Calculated properties

formula	space group	functional	result
K₄MgSn₂Zn	C2/m	r2SCAN	electric field gradient (EFG) V_zz at potassium nuclei -1.10 ×10²¹ V/m²; η_Q(K) 0.61; absolute value of the nuclear quadrupole coupling constant of potassium 1.61 MHz; position of the highest-frequency peak in the potassium NQR spectrum 0.852 MHz; electric field gradient (EFG) V_zz at magnesium nuclei -4.14 ×10²¹ V/m²; η_Q(Mg) 0.16
Fe₃S₈	R3̄	r2SCAN	electric field gradient (EFG) V_zz at iron nuclei 2.87 ×10²¹ V/m²; η_Q(Fe) 0.71